First-principles data

We ran GGA-PBEsol on (Mg, Ti)-codoped w-AlN with Mg on 12.5% and Ti on 12.5% of cation sites (stress-free, Al₃₆Mg₆Ti₆N₄₈ SQS supercell, one configuration) (remark: not checked against measurements) and found that its lattice constant a is 3.178 Å and its unit-cell edge c is 4.986 Å.

When aqueous [Fe(C2H7O7P2)(H2O)4]²⁺ (octahedral, sextet, ligand bound by 2 phosphoryl O, protonated at alcohol O and phosphoryl O ×3; ligand, in any protonation state: 1-hydroxyethane-1,1-diphosphonate) is calculated with ωB97M-V/SMD//B3LYP-D4 with no outer waters, the IAO charge on Fe is 1.98 e, the intrinsic atomic orbital charge on the 1-hydroxyethane-1,1-diphosphonate ligand is -0.48 e, the mean IAO fragment charge per aquo ligand is 0.12 e, the charge of the most positive hydrogen atom in the intrinsic atomic orbital basis is 0.460 e and the integrated spin density on Fe is 4.38.